Relaxed structures from a DFT study of O on Si's site at the single Shockley stacking fault (3,1) on (0001) in SiC (P63mc); 4H polytype

They can include metastable forms, forms that only their symmetry keeps from distorting, and reference structures, such as a clean host or a free molecule. Many lattices were held, and may come from another functional. Learned potentials proposed many of the starting structures, and made any amorphous part.

A periodic cell with the fault and a point defect at one site (144 C, 1 O and 143 Si atoms), relaxed in r2SCAN:
288
Lattice="9.2277 -5.3276 0 0 10.6552 0 -1.538 -0.8879 30.2142" pbc="T T T"
Si 4.614 -2.662 -0.001
Si 7.696 -2.661 0.001
Si 6.139 0.001 0.003
Si 9.222 -0.005 0.004
Si 1.538 2.681 -0.002
Si 4.608 2.666 0.001
Si 7.691 2.666 -0.001
Si 3.082 5.322 0.004
Si 6.166 5.328 0.003
C 1.538 2.865 1.83
C 4.611 -2.65 1.894
C 7.695 -2.654 1.896
C 0.141 -0.033 1.879
C 2.936 -0.033 1.878
C 6.093 0.009 1.898
C 4.61 2.674 1.896
C 7.693 2.678 1.894
C -0.027 5.341 1.899
C 3.103 5.341 1.899
C 6.211 5.337 1.898
C 1.538 7.958 1.893
O 1.537 0.573 2.362
Si 7.776 -4.418 2.53
Si 3.051 -1.806 2.529
Si 6.146 -1.769 2.522
Si 4.529 0.909 2.53
Si 7.66 0.899 2.521
Si -0.002 3.559 2.529
Si 3.079 3.559 2.53
Si 6.159 3.559 2.522
Si 1.538 6.196 2.52
Si 4.644 6.226 2.521
Si 0.026 8.849 2.529
C 7.705 -4.436 4.409
C 3.072 -1.78 4.409
C 6.15 -1.771 4.409
C 4.599 0.891 4.409
C 7.681 0.893 4.407
C -0.005 3.562 4.415
C 3.081 3.562 4.415
C 6.154 3.557 4.409
C 1.538 6.212 4.409
C 4.623 6.22 4.407
C 0.004 8.875 4.409
C 1.538 0.889 4.623
Si 6.158 -3.548 5.036
Si 4.608 -0.887 5.039
Si 7.686 -0.882 5.042
Si -0.004 1.792 5.046
Si 3.08 1.792 5.046
Si 6.146 1.78 5.037
Si 1.538 4.44 5.044
Si 4.618 4.446 5.042
Si 7.696 4.441 5.039
Si -0.002 7.099 5.04
Si 3.078 7.099 5.04
Si 1.538 -0.9 5.051
C 6.153 -3.55 6.931
C 4.611 -0.886 6.933
C 7.687 -0.883 6.935
C -0.007 1.786 6.95
C 3.083 1.786 6.95
C 6.15 1.778 6.931
C 1.538 4.441 6.938
C 4.617 4.444 6.935
C 7.692 4.442 6.933
C -0.002 7.103 6.933
C 3.077 7.102 6.933
C 1.538 -0.899 6.951
Si 7.688 -4.437 7.561
Si 3.077 -1.779 7.563
Si 6.151 -1.774 7.557
Si 1.538 0.89 7.552
Si 4.615 0.89 7.561
Si 7.688 0.89 7.557
Si -0.003 3.558 7.563
Si 3.078 3.558 7.563
Si 6.152 3.554 7.557
Si 1.538 6.217 7.558
Si 4.616 6.218 7.557
Si -0.001 8.877 7.563
C 7.689 -4.439 9.447
C 3.078 -1.776 9.449
C 6.152 -1.775 9.444
C 1.538 0.889 9.444
C 4.615 0.888 9.447
C 7.689 0.89 9.445
C -0.001 3.556 9.449
C 3.076 3.556 9.449
C 6.151 3.553 9.444
C 1.538 6.218 9.446
C 4.614 6.218 9.445
C -0.002 8.879 9.449
Si 4.615 -2.663 10.078
Si 7.69 -2.662 10.076
Si 0.001 0.002 10.076
Si 3.075 0.002 10.076
Si 6.152 0.001 10.076
Si 1.538 2.665 10.076
Si 4.614 2.665 10.076
Si 7.688 2.665 10.077
Si 0 5.331 10.077
Si 3.076 5.331 10.077
Si 6.151 5.328 10.077
Si 1.538 7.993 10.077
C 4.614 -2.663 11.97
C 7.69 -2.663 11.969
C 0 0.001 11.97
C 3.076 0.001 11.97
C 6.152 0.001 11.97
C 1.538 2.665 11.969
C 4.614 2.665 11.97
C 7.689 2.665 11.97
C 0 5.33 11.97
C 3.076 5.33 11.97
C 6.151 5.328 11.97
C 1.538 7.993 11.97
Si 7.69 -4.439 12.593
Si 3.076 -1.774 12.593
Si 6.152 -1.775 12.593
Si 1.538 0.889 12.592
Si 4.614 0.889 12.593
Si 7.689 0.889 12.594
Si 0 3.553 12.593
Si 3.076 3.553 12.592
Si 6.151 3.553 12.593
Si 1.538 6.217 12.593
Si 4.614 6.217 12.594
Si 0 8.881 12.593
C 7.689 -4.439 14.48
C 3.076 -1.775 14.481
C 6.152 -1.775 14.481
C 1.538 0.889 14.48
C 4.614 0.889 14.48
C 7.689 0.889 14.481
C 0 3.553 14.48
C 3.076 3.553 14.48
C 6.151 3.553 14.481
C 1.538 6.217 14.481
C 4.614 6.217 14.481
C 0 8.88 14.481
Si 6.152 -3.551 15.106
Si 1.538 -0.887 15.105
Si 4.614 -0.887 15.106
Si 7.69 -0.887 15.106
Si 0 1.777 15.105
Si 3.076 1.777 15.105
Si 6.152 1.777 15.106
Si 1.538 4.441 15.105
Si 4.614 4.441 15.106
Si 7.69 4.441 15.106
Si 0 7.104 15.106
Si 3.076 7.105 15.106
C 6.152 -3.551 16.994
C 1.538 -0.887 16.993
C 4.614 -0.887 16.993
C 7.69 -0.887 16.993
C 0 1.776 16.993
C 3.076 1.776 16.993
C 6.151 1.776 16.993
C 1.538 4.44 16.993
C 4.613 4.44 16.993
C 7.69 4.44 16.993
C 0 7.104 16.993
C 3.076 7.104 16.993
Si 4.614 -2.663 17.623
Si 7.69 -2.663 17.623
Si 0 0 17.623
Si 3.076 0 17.623
Si 6.152 0 17.623
Si 1.538 2.664 17.623
Si 4.614 2.664 17.623
Si 7.689 2.664 17.623
Si 0 5.328 17.623
Si 3.076 5.328 17.623
Si 6.152 5.328 17.623
Si 1.538 7.992 17.623
C 4.614 -2.664 19.516
C 7.69 -2.664 19.516
C 0 0 19.516
C 3.076 0 19.516
C 6.152 0 19.516
C 1.538 2.664 19.516
C 4.614 2.664 19.516
C 7.69 2.664 19.516
C 0 5.328 19.516
C 3.076 5.328 19.516
C 6.152 5.328 19.516
C 1.538 7.992 19.516
Si 6.152 -3.552 20.144
Si 1.538 -0.888 20.144
Si 4.614 -0.888 20.144
Si 7.69 -0.888 20.144
Si 0 1.776 20.144
Si 3.076 1.776 20.144
Si 6.152 1.776 20.144
Si 1.538 4.44 20.144
Si 4.614 4.44 20.144
Si 7.69 4.44 20.144
Si 0 7.104 20.144
Si 3.076 7.104 20.144
C 6.152 -3.552 22.037
C 1.539 -0.888 22.037
C 4.614 -0.888 22.037
C 7.69 -0.888 22.037
C 0 1.776 22.037
C 3.077 1.776 22.037
C 6.152 1.776 22.037
C 1.539 4.44 22.037
C 4.614 4.439 22.037
C 7.69 4.439 22.037
C 0 7.104 22.037
C 3.076 7.103 22.037
Si 4.614 -2.664 22.661
Si 7.69 -2.664 22.66
Si 0 0 22.66
Si 3.077 -0.001 22.66
Si 6.152 0 22.661
Si 1.539 2.664 22.66
Si 4.614 2.663 22.661
Si 7.69 2.663 22.661
Si 0 5.328 22.661
Si 3.077 5.328 22.661
Si 6.152 5.327 22.66
Si 1.539 7.991 22.661
C 4.614 -2.665 24.549
C 7.69 -2.663 24.546
C 0.001 0 24.546
C 3.077 -0.001 24.547
C 6.152 0 24.548
C 1.539 2.664 24.546
C 4.615 2.663 24.549
C 7.69 2.663 24.548
C 0.001 5.327 24.547
C 3.077 5.328 24.548
C 6.152 5.327 24.547
C 1.539 7.99 24.548
Si 7.689 -4.439 25.174
Si 3.077 -1.777 25.179
Si 6.151 -1.775 25.178
Si 1.54 0.888 25.174
Si 4.614 0.887 25.18
Si 7.69 0.886 25.179
Si 0.001 3.551 25.177
Si 3.078 3.552 25.178
Si 6.152 3.551 25.179
Si 1.539 6.214 25.179
Si 4.615 6.215 25.18
Si 0.001 8.879 25.176
C 7.689 -4.439 27.065
C 3.075 -1.777 27.074
C 6.15 -1.774 27.07
C 1.54 0.889 27.065
C 4.612 0.887 27.076
C 7.69 0.884 27.072
C 0.001 3.549 27.068
C 3.079 3.553 27.07
C 6.153 3.55 27.074
C 1.539 6.211 27.073
C 4.617 6.214 27.076
C 0.001 8.879 27.07
Si 4.615 -2.664 27.698
Si 7.687 -2.663 27.69
Si 0.001 0.005 27.68
Si 3.072 -0.001 27.696
Si 6.15 -0.001 27.699
Si 1.542 2.665 27.69
Si 4.614 2.664 27.698
Si 7.692 2.659 27.691
Si 0.001 5.322 27.697
Si 3.079 5.326 27.699
Si 6.157 5.327 27.696
Si 1.537 7.987 27.691
C 4.614 -2.664 29.586
C 7.683 -2.661 29.569
C 0 0.015 29.567
C 3.064 -0.003 29.59
C 6.145 0 29.589
C 1.546 2.666 29.57
C 4.614 2.664 29.587
C 7.695 2.657 29.577
C 0 5.318 29.585
C 3.083 5.327 29.589
C 6.165 5.325 29.59
C 1.534 7.985 29.577
Si -1.509 -0.891 30.189
Si 1.51 -0.891 30.189
Si 0 7.09 30.211

A periodic cell with the fault and a point defect at one site (144 C, 1 O and 143 Si atoms), relaxed in r2SCAN:
288
Lattice="9.2277 -5.3276 0 0 10.6552 0 -1.538 -0.8879 30.2142" pbc="T T T"
Si 4.592 -2.648 0.006
Si 6.126 0.009 0.006
Si 9.205 0.008 -0.002
Si 1.512 2.686 -0.003
Si 4.595 2.675 0.007
Si 7.673 2.673 0.001
Si 3.058 5.335 0.001
Si 6.132 5.341 -0.002
Si 9.194 5.336 -0.003
Si 1.517 7.999 0.007
Si 3.011 0.035 0.065
C 1.53 2.869 1.826
C 9.045 5.229 1.826
C 7.669 -2.653 1.886
C 4.597 -2.646 1.899
C 6.127 0.003 1.899
C 4.608 2.673 1.901
C 7.671 2.655 1.894
C -0.026 5.342 1.891
C 3.073 5.346 1.895
C 6.125 5.34 1.891
C 1.526 7.989 1.901
C 3.036 0.021 2.037
Si 7.676 -4.426 2.509
Si 6.139 -1.77 2.517
Si 7.672 0.889 2.518
Si -0.019 3.554 2.509
Si 3.078 3.562 2.519
Si 6.149 3.562 2.515
Si 1.526 6.21 2.515
Si 4.602 6.228 2.518
Si -0.009 8.87 2.52
Si 3.056 -1.796 2.551
Si 4.62 0.913 2.551
O 1.794 0.738 2.742
C 1.645 0.824 4.332
C 7.704 -4.449 4.391
C 3.096 -1.809 4.423
C 6.162 -1.784 4.404
C 4.651 0.884 4.423
C 7.704 0.876 4.406
C 0.014 3.541 4.39
C 3.092 3.546 4.404
C 6.167 3.546 4.404
C 1.549 6.203 4.404
C 4.629 6.206 4.406
C 0.011 8.866 4.404
Si 6.169 -3.559 5.032
Si 1.562 -0.933 5.027
Si 4.631 -0.9 5.041
Si 7.703 -0.902 5.032
Si 0.04 1.751 4.952
Si 3.125 1.775 5.027
Si 6.18 1.772 5.044
Si 1.551 4.427 5.027
Si 4.631 4.432 5.034
Si 7.706 4.432 5.028
Si 0.013 7.089 5.034
Si 3.091 7.078 5.044
C 6.17 -3.562 6.924
C 1.554 -0.899 6.919
C 4.629 -0.899 6.931
C 7.706 -0.902 6.924
C 0.038 1.752 6.875
C 3.091 1.765 6.919
C 6.171 1.767 6.933
C 1.553 4.429 6.921
C 4.63 4.429 6.927
C 7.704 4.429 6.921
C 0.015 7.092 6.927
C 3.091 7.088 6.933
Si 7.715 -4.45 7.53
Si 1.558 0.874 7.54
Si 4.631 0.878 7.55
Si 0.02 3.532 7.53
Si 3.09 3.543 7.547
Si 0.013 8.869 7.547
Si 3.092 -1.789 7.55
Si 6.168 -1.787 7.551
Si 7.707 0.875 7.552
Si 6.168 3.543 7.551
Si 1.552 6.203 7.551
Si 4.632 6.204 7.552
C 7.709 -4.446 9.424
C 3.087 -1.785 9.437
C 6.165 -1.785 9.437
C 1.551 0.878 9.429
C 4.626 0.88 9.436
C 7.703 0.877 9.438
C 0.014 3.536 9.424
C 3.089 3.542 9.434
C 6.166 3.544 9.437
C 1.55 6.204 9.437
C 4.628 6.207 9.437
C 0.013 8.87 9.434
Si 4.626 -2.673 10.068
Si 7.704 -2.674 10.063
Si 0.013 -0.008 10.063
Si 3.088 -0.009 10.066
Si 6.164 -0.009 10.068
Si 1.55 2.653 10.063
Si 4.626 2.656 10.067
Si 7.703 2.654 10.067
Si 0.012 5.314 10.063
Si 3.089 5.318 10.067
Si 6.168 5.321 10.063
Si 1.549 7.981 10.067
C 4.622 -2.67 11.961
C 7.699 -2.671 11.958
C 0.009 -0.007 11.958
C 3.084 -0.007 11.96
C 6.16 -0.007 11.961
C 1.546 2.656 11.958
C 4.623 2.657 11.96
C 7.699 2.656 11.96
C 0.009 5.318 11.958
C 3.085 5.32 11.96
C 6.163 5.322 11.958
C 1.546 7.984 11.96
Si 7.699 -4.446 12.584
Si 3.083 -1.782 12.585
Si 6.16 -1.783 12.584
Si 1.546 0.881 12.584
Si 4.622 0.882 12.585
Si 7.698 0.88 12.584
Si 0.008 3.544 12.584
Si 3.084 3.545 12.585
Si 6.161 3.546 12.584
Si 1.546 6.208 12.584
Si 4.623 6.209 12.584
Si 0.008 8.873 12.585
C 7.694 -4.444 14.473
C 3.08 -1.78 14.473
C 6.156 -1.781 14.473
C 1.542 0.884 14.473
C 4.618 0.883 14.473
C 7.694 0.883 14.473
C 0.004 3.547 14.473
C 3.08 3.547 14.473
C 6.156 3.548 14.472
C 1.542 6.211 14.472
C 4.619 6.211 14.473
C 0.004 8.875 14.473
Si 6.155 -3.556 15.1
Si 1.541 -0.892 15.1
Si 4.618 -0.892 15.099
Si 7.693 -0.892 15.1
Si 0.004 1.772 15.1
Si 3.079 1.772 15.1
Si 6.155 1.772 15.099
Si 1.541 4.436 15.1
Si 4.617 4.435 15.099
Si 7.693 4.436 15.099
Si 0.004 7.1 15.099
Si 3.079 7.099 15.099
C 6.151 -3.554 16.988
C 1.537 -0.89 16.988
C 4.613 -0.89 16.988
C 7.69 -0.89 16.988
C -0.001 1.774 16.988
C 3.075 1.774 16.988
C 6.151 1.774 16.988
C 1.537 4.438 16.988
C 4.613 4.438 16.988
C 7.689 4.438 16.988
C 0 7.102 16.988
C 3.076 7.102 16.987
Si 4.613 -2.665 17.619
Si 7.688 -2.665 17.62
Si -0.001 -0.001 17.619
Si 3.075 -0.001 17.619
Si 6.151 -0.001 17.619
Si 1.537 2.662 17.619
Si 4.613 2.662 17.619
Si 7.689 2.662 17.619
Si -0.001 5.326 17.619
Si 3.075 5.326 17.619
Si 6.15 5.326 17.619
Si 1.537 7.99 17.619
C 4.609 -2.663 19.513
C 7.685 -2.663 19.513
C -0.005 0.001 19.513
C 3.071 0.001 19.512
C 6.147 0.001 19.513
C 1.533 2.665 19.513
C 4.609 2.665 19.513
C 7.685 2.665 19.513
C -0.005 5.329 19.513
C 3.071 5.329 19.513
C 6.146 5.329 19.513
C 1.533 7.993 19.512
Si 6.146 -3.55 20.143
Si 1.532 -0.886 20.143
Si 4.608 -0.886 20.143
Si 7.684 -0.886 20.143
Si -0.006 1.777 20.143
Si 3.07 1.777 20.143
Si 6.146 1.778 20.143
Si 1.532 4.441 20.143
Si 4.608 4.441 20.143
Si 7.684 4.441 20.143
Si -0.006 7.105 20.143
Si 3.07 7.105 20.143
C 6.141 -3.547 22.036
C 1.528 -0.884 22.036
C 4.604 -0.883 22.036
C 7.68 -0.883 22.037
C -0.01 1.78 22.036
C 3.066 1.78 22.037
C 6.142 1.78 22.036
C 1.528 4.443 22.036
C 4.603 4.444 22.037
C 7.68 4.444 22.036
C -0.01 7.108 22.037
C 3.066 7.108 22.036
Si 4.602 -2.659 22.662
Si 7.679 -2.659 22.661
Si -0.01 0.004 22.661
Si 3.065 0.004 22.663
Si 6.14 0.005 22.662
Si 1.528 2.668 22.662
Si 4.603 2.668 22.662
Si 7.68 2.669 22.662
Si -0.01 5.333 22.662
Si 3.064 5.332 22.662
Si 6.141 5.332 22.661
Si 1.528 7.996 22.662
C 4.598 -2.656 24.549
C 7.675 -2.657 24.548
C -0.014 0.006 24.549
C 6.135 0.007 24.55
C 1.524 2.67 24.55
C 7.676 2.67 24.55
C 3.06 5.336 24.55
C 6.137 5.334 24.548
C 3.061 0.006 24.551
C 4.599 2.669 24.55
C -0.013 5.335 24.55
C 1.524 7.999 24.551
Si 7.676 -4.433 25.179
Si 3.059 -1.768 25.185
Si 6.136 -1.769 25.179
Si 1.523 0.894 25.183
Si 4.596 0.894 25.185
Si 7.674 0.893 25.18
Si -0.014 3.559 25.18
Si 3.062 3.56 25.18
Si 6.137 3.558 25.18
Si 1.522 6.226 25.185
Si 4.598 6.223 25.179
Si -0.014 8.887 25.183
C 7.673 -4.431 27.071
C 3.055 -1.765 27.082
C 6.131 -1.766 27.07
C 1.519 0.896 27.078
C 4.588 0.894 27.084
C 7.67 0.894 27.072
C -0.017 3.561 27.073
C 3.06 3.564 27.072
C 6.134 3.559 27.073
C 1.518 6.232 27.083
C 4.594 6.227 27.07
C -0.018 8.89 27.078
Si 4.594 -2.654 27.699
Si 7.669 -2.654 27.691
Si -0.02 0.01 27.7
Si 3.048 0.006 27.716
Si 6.131 0.008 27.699
Si 1.524 2.674 27.696
Si 4.595 2.674 27.7
Si 7.672 2.669 27.695
Si -0.019 5.336 27.7
Si 3.057 5.34 27.699
Si 6.131 5.339 27.691
Si 1.517 8.01 27.716
C 4.59 -2.652 29.586
C 7.661 -2.651 29.571
C -0.034 0.018 29.602
C 3.036 0.005 29.619
C 6.126 0.009 29.585
C 1.526 2.674 29.576
C 4.595 2.675 29.587
C 7.674 2.667 29.576
C -0.02 5.336 29.587
C 3.054 5.344 29.585
C 6.125 5.344 29.571
C 1.512 8.021 29.619
Si 6.131 -3.542 30.207

A periodic cell with the fault and a point defect at one site (144 C, 1 O and 143 Si atoms), relaxed in r2SCAN:
288
Lattice="9.2277 -5.3276 0 0 10.6552 0 -1.538 -0.8879 30.2142" pbc="T T T"
Si 7.688 -2.683 0.008
Si 3.085 -0.031 0
Si 6.152 -0.016 0.002
Si 4.617 2.645 0.009
Si 7.694 2.643 0
Si 0.005 5.303 0.007
Si 3.073 5.303 0.007
Si 6.154 5.311 0.002
Si 9.221 5.297 -0.001
Si 4.611 7.97 0
Si 1.539 2.593 0.066
C 3.252 -0.107 1.828
C 9.054 5.221 1.828
C 4.616 -2.691 1.892
C 7.684 -2.671 1.903
C 6.169 -0.009 1.896
C 7.69 2.637 1.892
C 4.621 2.657 1.903
C 0.009 5.308 1.9
C 3.068 5.308 1.9
C 6.137 5.318 1.896
C 1.539 7.971 1.888
C 1.539 2.622 2.038
Si 7.679 -4.44 2.521
Si 3.071 -1.792 2.511
Si 6.143 -1.781 2.516
Si 4.626 0.887 2.521
Si 7.697 0.875 2.52
Si 6.162 3.547 2.516
Si 1.538 6.204 2.519
Si 4.608 6.202 2.52
Si 0.007 8.864 2.51
Si -0.026 3.548 2.553
Si 3.103 3.547 2.553
O 1.537 1.188 2.744
C 1.538 1.016 4.332
C 7.686 -4.42 4.406
C 3.075 -1.756 4.392
C 6.148 -1.757 4.406
C 4.619 0.907 4.405
C 7.692 0.909 4.408
C -0.017 3.588 4.425
C 3.094 3.588 4.425
C 6.157 3.57 4.406
C 1.538 6.231 4.406
C 4.613 6.236 4.408
C 0.002 8.9 4.392
Si 6.148 -3.53 5.035
Si 4.611 -0.868 5.029
Si 7.677 -0.859 5.045
Si 1.538 -0.838 4.953
Si -0.025 1.822 5.029
Si 3.102 1.822 5.028
Si 6.156 1.797 5.035
Si 1.539 4.463 5.042
Si 4.627 4.469 5.045
Si 7.693 4.46 5.029
Si 0.005 7.125 5.034
Si 3.072 7.125 5.033
C 6.152 -3.53 6.929
C 4.615 -0.867 6.923
C 7.686 -0.864 6.934
C 1.538 -0.84 6.877
C 0 1.798 6.921
C 3.076 1.798 6.92
C 6.152 1.797 6.928
C 1.538 4.461 6.932
C 4.618 4.463 6.934
C 7.689 4.46 6.922
C 0.003 7.127 6.926
C 3.074 7.127 6.925
Si 7.689 -4.421 7.548
Si 3.071 -1.746 7.532
Si 1.538 0.915 7.542
Si 4.615 0.907 7.548
Si 0.005 8.909 7.532
Si 6.15 -1.755 7.553
Si 7.691 0.912 7.553
Si -0.001 3.575 7.551
Si 3.078 3.575 7.551
Si 6.154 3.572 7.553
Si 1.538 6.238 7.552
Si 4.613 6.24 7.553
C 7.69 -4.421 9.435
C 3.071 -1.754 9.425
C 6.15 -1.757 9.439
C 1.538 0.907 9.431
C 4.614 0.906 9.436
C 7.691 0.908 9.439
C -0.001 3.569 9.438
C 3.077 3.569 9.438
C 6.153 3.57 9.439
C 1.538 6.234 9.438
C 4.613 6.235 9.439
C 0.005 8.902 9.425
Si 4.61 -2.644 10.065
Si 7.688 -2.647 10.069
Si 0.001 0.018 10.065
Si 3.075 0.018 10.065
Si 6.152 0.018 10.069
Si 1.538 2.681 10.067
Si 4.615 2.681 10.069
Si 7.694 2.684 10.065
Si 0 5.345 10.069
Si 3.076 5.345 10.069
Si 6.152 5.346 10.068
Si 1.538 8.011 10.064
C 7.689 -2.65 11.962
C 4.611 -2.648 11.96
C 0 0.014 11.96
C 3.075 0.014 11.959
C 6.152 0.014 11.962
C 1.538 2.677 11.961
C 4.614 2.677 11.962
C 7.692 2.679 11.96
C 0 5.341 11.962
C 3.075 5.341 11.962
C 6.151 5.342 11.962
C 1.537 8.006 11.959
Si 7.69 -4.427 12.586
Si 3.074 -1.762 12.586
Si 6.151 -1.763 12.586
Si 1.538 0.901 12.586
Si 4.613 0.901 12.586
Si 7.69 0.902 12.586
Si 0 3.564 12.587
Si 3.076 3.564 12.587
Si 6.152 3.565 12.585
Si 1.538 6.229 12.586
Si 4.613 6.23 12.586
Si 0 8.893 12.586
C 7.689 -4.431 14.475
C 3.075 -1.767 14.474
C 6.15 -1.767 14.474
C 1.537 0.896 14.474
C 4.613 0.896 14.475
C 7.689 0.897 14.474
C 0 3.56 14.475
C 3.075 3.56 14.475
C 6.152 3.56 14.474
C 1.537 6.225 14.474
C 4.613 6.225 14.474
C 0 8.888 14.474
Si 6.151 -3.544 15.101
Si 1.537 -0.88 15.101
Si 4.613 -0.88 15.101
Si 7.689 -0.88 15.101
Si -0.001 1.784 15.101
Si 3.075 1.784 15.101
Si 6.151 1.784 15.101
Si 1.537 4.448 15.101
Si 4.614 4.448 15.101
Si 7.689 4.447 15.101
Si -0.001 7.111 15.101
Si 3.075 7.112 15.101
C 6.151 -3.549 16.99
C 1.537 -0.885 16.99
C 4.613 -0.885 16.99
C 7.689 -0.885 16.989
C -0.001 1.779 16.989
C 3.075 1.779 16.99
C 6.151 1.779 16.989
C 1.537 4.443 16.99
C 4.613 4.443 16.989
C 7.689 4.443 16.989
C -0.001 7.106 16.99
C 3.075 7.107 16.989
Si 4.613 -2.662 17.621
Si 7.689 -2.662 17.621
Si -0.001 0.002 17.621
Si 3.075 0.002 17.621
Si 6.151 0.002 17.621
Si 1.537 2.666 17.621
Si 4.613 2.666 17.621
Si 7.689 2.666 17.621
Si -0.001 5.329 17.621
Si 3.075 5.33 17.621
Si 6.151 5.33 17.621
Si 1.537 7.993 17.621
C 4.613 -2.666 19.514
C 7.689 -2.666 19.514
C 0 -0.002 19.514
C 3.075 -0.002 19.515
C 6.151 -0.003 19.514
C 1.538 2.662 19.514
C 4.614 2.661 19.514
C 7.689 2.661 19.515
C -0.001 5.325 19.514
C 3.076 5.325 19.514
C 6.151 5.325 19.514
C 1.538 7.989 19.515
Si 6.151 -3.555 20.145
Si 1.537 -0.891 20.145
Si 4.613 -0.891 20.145
Si 7.689 -0.891 20.145
Si 0 1.773 20.145
Si 3.076 1.773 20.145
Si 6.151 1.772 20.145
Si 1.538 4.436 20.145
Si 4.614 4.436 20.145
Si 7.69 4.436 20.145
Si 0 7.1 20.145
Si 3.076 7.1 20.145
C 6.152 -3.56 22.038
C 1.538 -0.896 22.038
C 4.613 -0.896 22.038
C 7.69 -0.897 22.038
C 0 1.768 22.038
C 3.076 1.768 22.038
C 6.151 1.767 22.039
C 1.538 4.431 22.038
C 4.614 4.431 22.038
C 7.69 4.432 22.038
C 0 7.095 22.038
C 3.076 7.095 22.039
Si 4.615 -2.673 22.664
Si 7.69 -2.673 22.664
Si 0 -0.008 22.663
Si 3.076 -0.009 22.664
Si 6.152 -0.01 22.664
Si 1.538 2.655 22.664
Si 4.613 2.655 22.664
Si 7.69 2.655 22.663
Si 0 5.318 22.664
Si 3.076 5.317 22.664
Si 6.152 5.319 22.664
Si 1.538 7.982 22.663
C 4.615 -2.677 24.552
C 7.691 -2.678 24.552
C 0 -0.013 24.551
C 3.076 -0.013 24.551
C 6.152 -0.016 24.551
C 1.537 2.65 24.553
C 4.613 2.65 24.552
C 7.69 2.65 24.55
C 0 5.312 24.551
C 3.076 5.312 24.551
C 6.152 5.315 24.552
C 1.538 7.978 24.55
Si 7.691 -4.454 25.184
Si 3.077 -1.79 25.182
Si 6.155 -1.793 25.187
Si 1.538 0.874 25.184
Si 4.616 0.873 25.182
Si 7.69 0.872 25.18
Si 0 3.535 25.187
Si 3.074 3.535 25.187
Si 6.151 3.538 25.182
Si 1.538 6.2 25.181
Si 4.613 6.201 25.182
Si 0 8.866 25.181
C 7.692 -4.459 27.08
C 3.078 -1.793 27.074
C 6.158 -1.799 27.085
C 1.538 0.87 27.08
C 4.618 0.87 27.074
C 7.692 0.867 27.072
C 0.001 3.53 27.084
C 3.071 3.529 27.085
C 6.152 3.535 27.075
C 1.538 6.195 27.072
C 4.611 6.197 27.074
C 0.001 8.862 27.073
Si 4.614 -2.683 27.702
Si 7.698 -2.689 27.718
Si 0.001 -0.02 27.702
Si 3.08 -0.016 27.697
Si 6.155 -0.02 27.7
Si 1.532 2.639 27.718
Si 4.615 2.645 27.701
Si 7.691 2.643 27.693
Si 0.001 5.308 27.7
Si 3.074 5.307 27.7
Si 6.15 5.312 27.697
Si 1.538 7.971 27.693
C 4.613 -2.683 29.589
C 7.705 -2.698 29.62
C 0.001 -0.036 29.604
C 3.081 -0.012 29.578
C 6.157 -0.024 29.586
C 1.525 2.629 29.62
C 4.617 2.645 29.589
C 7.693 2.635 29.573
C 0.001 5.303 29.588
C 3.072 5.304 29.586
C 6.149 5.315 29.578
C 1.537 7.963 29.573
Si 0.001 7.083 30.209
